First-principles data

According to r²SCAN, intermetallic Hf$_{3}$Pb (Pm$\bar{3}$m) has a density of states N(E) averaged over approximately E$_{F}$ ± 0.4 eV of 0.933 states/eV per atom, a G$_{Hill}$ of 49.31 GPa, a polycrystalline Young's modulus (Hill) of 128.8 GPa, a C11 of 141.2 GPa, a C12 of 95.33 GPa and a C44 of 81.84 GPa. According to optB88-vdW, a neutral aluminum antisite on the platinum site in intermetallic Y$_{4}$PtAl$_{3}$ (Pmm2) (32-atom cell) has a density of states N(E) averaged over approximately E$_{F}$ ± 0.4 eV of 0.890 states/eV per atom. According to GGA-PBEsol, rhenium incorporated on the vanadium sublattice in α-copper(II) orthovanadate (1 in 4) has a density of states N(E) averaged over approximately E$_{F}$ ± 0.4 eV of 0.360 states/eV per atom, a spin polarization near the Fermi level of -33.21 %, a net μ$_{spin}$ per cell of 2.021 μB and a max. atomic spin moment m$_{s}$ of 0.468 μB. According to r²SCAN, gadolinium incorporated on the lanthanum sublattice in intermetallic La$_{2}$AuIn$_{8}$ (P4/mmm) (1 in 8) has a density of states N(E) averaged over approximately E$_{F}$ ± 0.4 eV of 0.412 states/eV per atom, a spin polarization near the Fermi level of -0.83 %, a net μ$_{spin}$ per cell of 7.03 μB and a max. atomic spin moment m$_{s}$ of 7.221 μB. According to GGA-PBEsol, zinc incorporated on the silver sublattice (13-fold site) in intermetallic Ag$_{2}$Sn (P$\bar{6}$2m) (1 in 18) has a density of states N(E) averaged over approximately E$_{F}$ ± 0.4 eV of 0.317 states/eV per atom. According to HSE, a neutral Co-on-Ge antisite in Co6BGe2 (P-62m) (27-atom cell) (remark: doubtful: the cells may be in different spin or electronic states, so their differences needn't come from the stated change) has a density of states N(E) averaged over approximately E$_{F}$ ± 0.4 eV of 0.235 states/eV per atom and a spin polarization near the Fermi level of -36.71 %. According to GGA-PBEsol, a neutral B interstitial in UCu4Al8 (I4/mmm) (26-atom cell) has a density of states N(E) averaged over approximately E$_{F}$ ± 0.4 eV of 0.691 states/eV per atom, a spin polarization near the Fermi level of 43.23 %, a net μ$_{spin}$ per cell of 4.199 μB and a max. atomic spin moment m$_{s}$ of 1.565 μB. According to GGA-PBEsol, the neutral calcium self-interstitial in intermetallic Ca$_{2}$Au$_{3}$InGa$_{4}$ (P$\bar{4}$m2) (30-atom cell) has a density of states N(E) averaged over approximately E$_{F}$ ± 0.4 eV of 0.383 states/eV per atom.